First-principles data

crystal; system; method; remark; result
m-HfO2; Al_Hf-S_O associate, minimum-energy configuration at every charge state; r²SCAN; not checked against measurements; "lowest diagonal component of the elastic dipole tensor in its principal axes, for charge state -1 and a Fermi level at the valence band edge (positive if it swells the crystal) 6.0 eV; middle principal elastic dipole moment at charge -1, Fermi level at VBM (sign convention: positive expands the crystal) 13.6 eV; highest principal component of the elastic dipole tensor, P_max (charge state -1, Fermi level at the valence band maximum, positive for expansion of the host) 20.4 eV"
low quartz (O2Si); C_O-K_i associate, minimum-energy configuration at every charge state; HSE06; "the supercell may bias an open shell's anisotropy; depends on the cell's size; not checked against measurements"; "lowest diagonal component of the elastic dipole tensor in its principal axes, for charge state +1 and a Fermi level at the valence band edge (positive if it swells the crystal) 3.4 eV; middle principal elastic dipole moment at charge +1, Fermi level at VBM (sign convention: positive expands the crystal) 7.3 eV; highest principal component of the elastic dipole tensor, P_max (charge state +1, Fermi level at the valence band maximum, positive for expansion of the host) 13.6 eV"